Simulation summary

Mo2PAs3 in Cm was studied in GGA-PBEsol, where its density of states within about 0.4 eV of the Fermi level equals 0.344 states/eV per atom.

A nanosheet of Hf2ZrSe3Te3 was studied in GGA-PBEsol, where its density of states within about 0.4 eV of the Fermi level equals 0.216 states/eV per atom.

Within GGA-PBEsol, TaNb3V2N6 in P3m1 is found to have a density of states within about 0.4 eV of the Fermi level of 0.179 states/eV per atom.

Mn substituting for Ni (next to 12 Ni) in Fe2Ni3 in R-3m (16.7% Mn) was studied in GGA-PBEsol, where its density of states within about 0.4 eV of the Fermi level equals 1.345 states/eV per atom, its spin polarisation near the Fermi level equals -29.31 %, its net spin moment of the cell equals 14.44 μB and its largest spin moment on one atom equals 2.551 μB.